First-principles data

* Ru(0001) surface with a 1/4 ML p(2×2) oxygen adlayer in hcp hollow sites, surface Ru atom (bonded to O and 9 Ru, and to Pt of the adsorbate; 1.1 Å below the adsorbate-free surface's top heavy atom; one of 2 alike) beside the adsorbed product of the step Pt(MeCp)Me3 → Pt(MeCp)Me2* + Me*, surface coverage 0.99 nm⁻²: PBEsol ΔSCF on r2SCAN+rVV10 geometries (remark: its lab check passed, but had no case like this; the product may have lower forms) Fermi-referenced Ru 3d5/2 XPS binding energy calibrated to a single measured peak 280.19 eV, Ru 3d5/2 binding energy shift relative to the substrate peak 0.20 eV
* clean RuAl(110), surface Ru atom (bonded to 6 Al and 4 Ru, and to Cl of the adsorbate; level with the adsorbate-free surface's top heavy atom; one of 2 alike) beside reacted NbCl5 (split into Cl3Nb (on Al and Ru) and 2 × Cl (on Al and Ru)), surface coverage 1.00 nm⁻²: PBEsol ΔSCF on r2SCAN+rVV10 geometries (remark: its lab check passed, but had no case like this; its calibration, in a metal, may not carry over; other products may be lower) Fermi-referenced Ru 3d5/2 XPS binding energy calibrated to a single measured peak 278.69 eV